When the reaction La-O + NH3 → La-NH2 + H-O of one molecule with one La-O bond in La₂O₃ (amorphous) (at one 3.6 Å bond picked for a low transition state and for a low product, with the attacked La bonded to 6 O, and the leaving O to 4 La at angles of 75°, 89°, 133° and 148° to the bond) is calculated with PBE0-D3(BJ) on r2SCAN+rVV10 geometries (remark: a learned potential made the glass; the molecule falls apart with no barrier; the attacked bond doesn't fully break), the calculated cell bandgap at the Γ point after the reaction is 5.58 eV.

We ran PBE0-D3(BJ) on r2SCAN+rVV10 geometries on the reaction Al-O + H2 → Al-H + H-O of one molecule with one Al-O bond in amorphous Al2SiO5 (at one 1.7 Å bond picked for a low transition state and for a low product, with the attacked Al bonded to 4 O, and the leaving O to 2 Al at an angle of 126° to the bond) (remark: a learned potential made the glass; the attacked bond doesn't fully break) and found that its calculated Γ-point band gap of the cell at the transition state is 6.04 eV and its calculated cell bandgap at the Γ point after the reaction is 6.51 eV.

When the reaction Si-O + NH3 → Si-NH2 + H-O of one molecule with one Si-O bond in Y₂Si₂O₇ (amorphous) (at one 1.61 Å bond between the attacked Si (bonded to 4 O) and the leaving O (bonded to 1 Si and 2 Y, at 88° and 141° to the bond), selected for its low transition state) is calculated with PBE0-D3(BJ) on r2SCAN+rVV10 geometries (remark: a learned potential made the glass; the highest of 2 saddles; the attacked bond doesn't fully break), the calculated Γ-point band gap of the cell at the transition state is 6.52 eV.

We ran PBE0-D3(BJ) on r2SCAN+rVV10 geometries on the reaction Ge-Ge + H2 → Ge-H + H-Ge of one molecule with one Ge-Ge bond in GeSe (amorphous) (at one 2.52 Å bond picked as typical, with the attacked Ge bonded to 4 Ge, and the leaving Ge to 2 Se and 2 Ge at angles of 85°, 114° and 120° to the bond) (remark: a learned potential made the glass) and found that its calculated HOMO–LUMO gap at Γ of the initial molecule-free cell is 1.97 eV, its calculated Γ-point band gap of the supercell in the pre-reaction complex is 1.98 eV and its calculated cell bandgap at the Γ point after the reaction is 2.02 eV.

We ran r2SCAN+rVV10 on the reaction La-O + HF → La-F + H-O of one molecule with one La-O bond in La₂Hf₂O₇ (amorphous) (one representative scissile bond (2.4 Å), attacked La centre bound to 7 O, leaving-group O bound to 1 Hf and 2 La at 100° and 106° to the scissile bond) (remark: a learned potential made the glass) and found that its calculated HOMO–LUMO gap at Γ of the initial molecule-free cell is 4.20 eV.

We ran PBE0-D3(BJ) on r2SCAN+rVV10 geometries on the reaction P=O + HCl → P(Cl)-OH of one molecule with one P=O bond in amorphous Si₂₈B₆P₄O₇₅ (BPSG, 3 B : 2 P : 14 Si) (at one 1.46 Å bond picked as typical, with the attacked P bonded to 4 O, and the double bond's O to 1 P) (remark: the glass is a bond-switching model) and found that its calculated HOMO–LUMO gap at Γ of the initial molecule-free cell is 7.78 eV.

We ran PBE0-D3(BJ) on r2SCAN+rVV10 geometries on the reaction Ge-Se + HBr → Ge-Br + H-Se of one molecule with one Ge-Se bond in GeSe₂ (amorphous) (breaking one 2.5 Å bond, chosen for its low saddle-point energy, between an attacked Ge with 3 Se ligands and a leaving Se linking 2 Ge at an angle of 93°) (remark: a learned potential made the glass) and found that its calculated HOMO–LUMO gap at Γ of the initial molecule-free cell is 2.39 eV, its calculated Γ-point band gap of the supercell in the pre-reaction complex is 2.40 eV, its calculated Γ-point band gap of the cell at the transition state is 2.61 eV and its calculated cell bandgap at the Γ point after the reaction is 2.44 eV.

When the reaction Si-Si + H2 → Si-H + H-Si of one molecule with one Si-Si bond in Si₅₂N₅₆H₁₆ supercell representing Si-rich amorphous SiN:H with 13 at% H (for one 2.37 Å bond taken as typical, with Si (coordinated to 2 N and 2 Si, at 105°, 115° and 124° to the bond) displaced from the attacked Si (coordinated to 1 H, 2 N and 1 Si)) is calculated with PBE0-D3(BJ) on r2SCAN+rVV10 geometries (remark: the glass is a bond-switching model), the calculated HOMO–LUMO gap at Γ of the initial molecule-free cell is 3.99 eV, the calculated Γ-point band gap of the supercell in the pre-reaction complex is 3.79 eV and the calculated cell bandgap at the Γ point after the reaction is 4.03 eV.

When the reaction P-O + CH3OH → P-OCH3 + H-O of one molecule with one P-O bond in P2O5-SiO2 glass with an atomic ratio Si:P of 8:1 (model composition Si₃₂P₄O₇₄) (representative scissile bond of 1.58 Å, attacked P center 4-fold coordinated by O, departing O 2-fold by P with a bond angle of 132°) is calculated with PBE0-D3(BJ) on r2SCAN+rVV10 geometries (remark: the glass is a bond-switching model), the calculated HOMO–LUMO gap at Γ of the initial molecule-free cell is 7.79 eV, the calculated Γ-point band gap of the supercell in the pre-reaction complex is 6.99 eV and the calculated cell bandgap at the Γ point after the reaction is 7.52 eV.

When the reaction Al-O + HCl → Al-Cl + H-O of one molecule with one Al-O bond in LaAlO₃ (amorphous) (at one 1.74 Å bond picked for a low transition state and for a low product, with the attacked Al bonded to 4 O, and the leaving O to 2 Al and 1 La at angles of 121° and 143° to the bond) is calculated with r2SCAN+rVV10 (remark: a learned potential made the glass), the calculated HOMO–LUMO gap at Γ of the initial molecule-free cell is 4.15 eV.

When the reaction As-As + HCl → As-Cl + H-As of one molecule with one As-As bond in As₂Se₃ (amorphous) (scissile homonuclear As–As bond of 2.55 Å, picked for low TS energy, attacked As bound to 2 Se and 1 As, leaving As bound to 1 Se and 2 As at angles of 85° and 101° to the bond) is calculated with PBE0-D3(BJ) on r2SCAN+rVV10 geometries (remark: a learned potential made the glass; the highest of 2 saddles; a higher saddle may lie on the way), the calculated Γ-point band gap of the cell at the transition state is 2.30 eV.

When the reaction Si-O + H2S → Si-SH + H-O of one molecule with one Si-O bond in organosilicate glass (SiCOH) with one methyl group to three Si (modelled as Si30C10O55H30) (at one 1.62 Å bond picked as typical, with the attacked Si bonded to 4 O, and the leaving O to 2 Si at an angle of 136° to the bond) is calculated with PBE0-D3(BJ) on r2SCAN+rVV10 geometries (remark: the glass is a bond-switching model; the highest of 2 saddles), the calculated Γ-point band gap of the cell at the transition state is 6.59 eV.

When the reaction Ti-O + HF → Ti-F + H-O of one molecule with one Ti-O bond in SrTiO₃ (amorphous) (at one 1.84 Å bond picked for a low product, with the attacked Ti bonded to 5 O, and the leaving O to 1 Ti and 4 Sr at angles of 89°, 95°, 105° and 159° to the bond) is calculated with PBE0-D3(BJ) on r2SCAN+rVV10 geometries (remark: a learned potential made the glass), the calculated HOMO–LUMO gap at Γ of the initial molecule-free cell is 5.65 eV.

When the reaction S-S + H2O → S-OH + H-S of one molecule with one S-S bond in GeS₂ (amorphous) (at one 2.05 Å bond picked for a low product, with the attacked S bonded to 2 S, and the leaving S to 1 S and 1 Ge at an angle of 98° to the bond) is calculated with PBE0-D3(BJ) on r2SCAN+rVV10 geometries (remark: a learned potential made the glass), the calculated HOMO–LUMO gap at Γ of the initial molecule-free cell is 3.29 eV, the calculated Γ-point band gap of the supercell in the pre-reaction complex is 3.19 eV, the calculated Γ-point band gap of the cell at the transition state is 2.72 eV and the calculated cell bandgap at the Γ point after the reaction is 3.28 eV.

We ran PBE0-D3(BJ) on r2SCAN+rVV10 geometries on the reaction Si-H + HCl → Si-Cl + H2 of one molecule with one Si-H bond in hydrogenated a-Si containing 10 atomic percent hydrogen (represented by H₁₂Si₁₀₈) (d(Si–H) = 1.49 Å, site selected for a low-lying TS, Si attacked (Si–H 1.49 Å, Si–Si 2.34, 2.36, 2.37 Å), H leaving (bonded to 1 Si)) (remark: a learned potential made the glass; the highest of 3 saddles; a higher saddle may lie on the way) and found that its calculated Γ-point band gap of the cell at the transition state is 2.08 eV.

When the reaction Y-O + NH3 → Y-NH2 + H-O of one molecule with one Y-O bond in Y₂O₃ (amorphous) (at one representative 2.21 Å Y–O bond, attacked Y coordinated by 6 O, leaving O by 4 Y at 94°, 106° and 132° to that bond) is calculated with r2SCAN+rVV10 (remark: a learned potential made the glass), the calculated HOMO–LUMO gap at Γ of the initial molecule-free cell is 4.28 eV and the calculated Γ-point band gap of the supercell in the pre-reaction complex is 4.16 eV.

We ran r2SCAN+rVV10 on the reaction Hf-O + H2S → Hf-SH + H-O of one molecule with one Hf-O bond in HfSiO₄ (amorphous) (one bond chosen for a low-lying TS, d(Hf–O) = 2.09 Å, ∠Hf–O–Hf = 97° and 151° from this bond, 6 O on the attacked Hf, 3 Hf on the leaving O) (remark: a learned potential made the glass; the attacked bond doesn't fully break) and found that its calculated Γ-point band gap of the cell at the transition state is 4.51 eV and its calculated cell bandgap at the Γ point after the reaction is 4.14 eV.

We ran PBE0-D3(BJ) on r2SCAN+rVV10 geometries on the reaction Ti-O + HBr → Ti-Br + H-O of one molecule with one Ti-O bond in amorphous TiO2 (at one 1.74 Å bond picked as typical, with the attacked Ti bonded to 6 O, and the leaving O to 2 Ti at an angle of 165° to the bond) (remark: a learned potential made the glass; the molecule splits at another bond first; the attacked bond doesn't fully break) and found that its calculated cell bandgap at the Γ point after the reaction is 4.37 eV.

We ran PBE0-D3(BJ) on r2SCAN+rVV10 geometries on the reaction Si-CH3 + H2S → Si-SH + CH4 of one molecule with one Si-CH3 bond in porous organosilicate glass (SiCOH) with two methyl groups to three Si (modelled as Si27C18O45H54) (at one 1.84 Å bond picked for a low transition state, with the attacked Si bonded to 3 O and 1 C, and the leaving C to 3 H and 1 Si at angles of 111°, 111° and 112° to the bond) (remark: the glass is a bond-switching model) and found that its calculated HOMO–LUMO gap at Γ of the initial molecule-free cell is 7.77 eV, its calculated Γ-point band gap of the supercell in the pre-reaction complex is 6.75 eV, its calculated Γ-point band gap of the cell at the transition state is 5.95 eV and its calculated cell bandgap at the Γ point after the reaction is 6.89 eV.

We ran PBE0-D3(BJ) on r2SCAN+rVV10 geometries on the reaction B-C + HBr → B-Br + H-C of one molecule with one B-C bond in amorphous SiBCN (hydrogen content 8 at.%, cell composition Si₂₈B₂₄N₅₄C₈H₁₀) (for one 1.72 Å bond picked to give a low-energy transition state, where C bonded to 4 B (at 87°, 109° and 119° to the bond) is displaced from B bonded to 1 N and 2 C) (remark: the glass is a bond-switching model; this glass's gap and easiest reactions may be those of defects) and found that its calculated HOMO–LUMO gap at Γ of the initial molecule-free cell is 3.82 eV.

When the reaction Si-N + HBr → Si-Br + H-N of one molecule with one Si-N bond in Si₄O₅N₂ (amorphous) (for one typical Si–N bond of length 1.73 Å, Si bound to 3 O and 1 N, departing N bound to 3 Si, Si–N–Si angles of 111° and 117° to this bond) is calculated with r2SCAN+rVV10 (remark: a learned potential made the glass; the highest of 2 saddles; the attacked bond doesn't fully break), the calculated Γ-point band gap of the cell at the transition state is 3.80 eV.

When the reaction Ga-O + HF → Ga-F + H-O of one molecule with one Ga-O bond in Ga₂O₃ (amorphous) (one bond chosen as representative, 1.9 Å long, coordination 4 O at the attacked Ga and 3 Ga at the leaving O, angles to the bond at that O 101° and 137°) is calculated with PBE0-D3(BJ) on r2SCAN+rVV10 geometries (remark: a learned potential made the glass; the molecule falls apart with no barrier), the calculated cell bandgap at the Γ point after the reaction is 4.45 eV.

We ran PBE0-D3(BJ) on r2SCAN+rVV10 geometries on the reaction Si-N + CH3OH → Si-OCH3 + H-N of one molecule with one Si-N bond in amorphous Si2N2O (at one 1.73 Å bond picked for a low transition state, with the attacked Si bonded to 1 O and 3 N, and the leaving N to 3 Si at angles of 93° and 156° to the bond) (remark: a learned potential made the glass) and found that its calculated HOMO–LUMO gap at Γ of the initial molecule-free cell is 4.96 eV and its calculated Γ-point band gap of the supercell in the pre-reaction complex is 5.04 eV.

We ran PBE0-D3(BJ) on r2SCAN+rVV10 geometries on the reaction Si-C + HBr → Si-Br + H-C of one molecule with one Si-C bond in hydrogenated amorphous silicon carbide (a-SiC:H, 42 at.% H, Si₄₀C₄₄H₆₀ cell) (at a representative 1.88 Å Si–C bond, with the attacked Si coordinated by 4 C, and the leaving C by 2 H and 2 Si at 107°, 108° and 111° to that bond) (remark: the glass is a bond-switching model; a higher saddle may lie on the way) and found that its calculated Γ-point band gap of the cell at the transition state is 3.81 eV.

When the reaction Sn-O + NH3 → Sn-NH2 + H-O of one molecule with one Sn-O bond in ZnSnO₃ (amorphous) (at one 1.96 Å bond between the attacked Sn (bonded to 5 O) and the leaving O (bonded to 1 Sn and 2 Zn, at 110° and 112° to the bond), selected for its low transition state) is calculated with r2SCAN+rVV10 (remark: a learned potential made the glass; the attacked bond doesn't fully break), the calculated cell bandgap at the Γ point after the reaction is 1.20 eV.

When the reaction B-N + HCl → B-Cl + H-N of one molecule with one B-N bond in sp²-bonded a-BN (one bond chosen as representative, 1.47 Å long, coordination 3 N at the attacked B and 3 B at the leaving N, angles to the bond at that N 110° and 122°) is calculated with PBE0-D3(BJ) on r2SCAN+rVV10 geometries (remark: the glass is a bond-switching model; the molecule splits at another bond first), the calculated cell bandgap at the Γ point after the reaction is 4.24 eV.

When the reaction Ca-O + NH3 → Ca-NH2 + H-O of one molecule with one Ca-O bond in CaMgSi₂O₆ (amorphous) (typical Ca–O bond of 2.36 Å, with 6 O around the attacked Ca and 1 Si, 1 Mg and 1 Ca on the leaving O, at angles of 104° and 129° to the bond) is calculated with PBE0-D3(BJ) on r2SCAN+rVV10 geometries (remark: a learned potential made the glass; the attacked bond doesn't fully break), the calculated Γ-point band gap of the cell at the transition state is 5.60 eV and the calculated cell bandgap at the Γ point after the reaction is 5.43 eV.

When the reaction Si-OH + HBr → Si-Br + H2O of one molecule with one Si-OH bond in SiO₂ (amorphous, Si:OH = 6:1, model formula Si₃₆O₇₅H₆) (one 1.62 Å bond chosen for a low-energy saddle point, first coordination shell 4 O around the attacked Si and 1 H + 1 Si around the leaving O, whose bond angle is 124°) is calculated with r2SCAN+rVV10 (remark: the glass is a bond-switching model), the calculated HOMO–LUMO gap at Γ of the initial molecule-free cell is 6.28 eV, the calculated Γ-point band gap of the supercell in the pre-reaction complex is 5.92 eV, the calculated Γ-point band gap of the cell at the transition state is 4.82 eV and the calculated cell bandgap at the Γ point after the reaction is 5.99 eV.

When the reaction Ge-O + HCl → Ge-Cl + H-O of one molecule with one Ge-O bond in GeO₂ (amorphous) (representative scissile bond of 1.74 Å, attacked Ge center 4-fold coordinated by O, departing O 2-fold by Ge with a bond angle of 127°) is calculated with PBE0-D3(BJ) on r2SCAN+rVV10 geometries (remark: a learned potential made the glass; the attacked bond doesn't fully break), the calculated cell bandgap at the Γ point after the reaction is 5.20 eV.

We ran PBE0-D3(BJ) on r2SCAN+rVV10 geometries on the reaction Zr-O + H2 → Zr-H + H-O of one molecule with one Zr-O bond in amorphous Zr2Al2O7 (at one 2 Å bond picked for a low product, with the attacked Zr bonded to 6 O, and the leaving O to 3 Zr at angles of 103° and 126° to the bond) (remark: a learned potential made the glass) and found that its calculated HOMO–LUMO gap at Γ of the initial molecule-free cell is 6.20 eV and its calculated Γ-point band gap of the supercell in the pre-reaction complex is 6.32 eV.

We ran PBE0-D3(BJ) on r2SCAN+rVV10 geometries on the reaction Si-O + HCl → Si-Cl + H-O of one molecule with one Si-O bond in SiO₂ (amorphous, densified) (single site chosen for a low-energy product: bond length 1.65 Å, Si under attack with 4 O neighbors, departing O with 2 Si neighbors and a bond angle of 123°) (remark: the glass is a bond-switching model) and found that its calculated HOMO–LUMO gap at Γ of the initial molecule-free cell is 8.34 eV, its calculated Γ-point band gap of the supercell in the pre-reaction complex is 7.62 eV, its calculated Γ-point band gap of the cell at the transition state is 7.90 eV and its calculated cell bandgap at the Γ point after the reaction is 8.00 eV.

We ran PBE0-D3(BJ) on r2SCAN+rVV10 geometries on the reaction Nb-O + CH3OH → Nb-OCH3 + H-O of one molecule with one Nb-O bond in Nb₂O₅ (amorphous) (representative scissile bond of 1.83 Å, attacked Nb center 5-fold coordinated by O, departing O 2-fold by Nb with a bond angle of 136°) (remark: a learned potential made the glass) and found that its calculated HOMO–LUMO gap at Γ of the initial molecule-free cell is 5.09 eV and its calculated Γ-point band gap of the supercell in the pre-reaction complex is 4.99 eV.